formula, symmetry, case, method, calculated band gap Eg [eV], experiment
WSi, -, "(101)-cut slab, ≈11-Å-thick layer", MS0, 0.00, -
SrCaMgP2, No. 36, -, HSE06 hybrid DFT, 1.85, -
Ca2RuH6, Fm-3m, "(111) surface, 4.1 Å film", DFT-LDA, 2.53, -
TiTaNbMo6, P312, -, DFT (PBEsol), 0.00, -
ScPd2AgGa2, No. 164, -, HISS, 0.00, -
BaAuGa2, -, "(11-20) film, about 9 Å thick (on the ordered crystal's own axes), with Al for the outermost Ga", r2SCAN meta-GGA, 0.00, -
TiNi4 (110) surface, No. 87, t_film = 4.0 Å, DFT (PBEsol), 0.00, -
ordered Ba2As0.5P0.5, No. 123, -, DFT (PBEsol), 0.00, -
rocksalt LaSe, -, -, DFT (PBEsol), 0.00, "band gap 0 eV (NaCl type, a metal, no gap)"
Ca5Mg4Al (110) surface, No. 123, t_film = 8.2 Å, HSE06 hybrid DFT, 0.00, -
CaRh2Al2 (100) surface, No. 127, t_film = 7.4 Å, HSE06 hybrid DFT, 0.00, -
LaZrNbN3, P21/m, "(010) surface, 9.9 Å film", r2SCAN meta-GGA, 0.00, -
In2PAs, P-6m2, "(11-20) surface, 7.7 Å film", DFT (PBEsol), 0.00, -
BiSF (11-20) surface, No. 186, t_film = 8.1 Å, HISS, 3.17, -
ordered GeS0.5Te0.5, No. 11, -, HSE06 hybrid DFT, 0.80, -
Al2SbBi (110) surface, No. 122, t_film = 13.3 Å, TASK, 1.23, -
Ni2Al5 (001) surface, No. 15, t_film = 13.2 Å, HSE03, 0.00, -
Bi2Ti2O7, C2/m, "(110) surface, 11.2 Å film", HSE06 hybrid DFT, 3.48, "bulk Bi2Ti2O7 (pyrochlore, Fd-3m): band gap 2.8 eV (approximate)"
Au5Zn4Ge (110) surface, No. 123, t_film = 9.1 Å, r2SCAN meta-GGA, 0.00, -
Cs2Tl3Cl5, No. 12, -, HSE06 hybrid DFT, 3.96, -
Nb6MoCr (100) surface, No. 139, t_film = 6.8 Å, optPBE-vdW, 0.00, -
Mg3PdCu (100) surface, No. 63, t_film = 6.7 Å, DFT (PBEsol), 0.00, -
CdZn2S3 (100) surface, No. 44, t_film = 7.7 Å, HISS, 3.69, -
MgHf2C (11-20) surface, No. 166, t_film = 8.1 Å, DFT (PBEsol), 0.00, -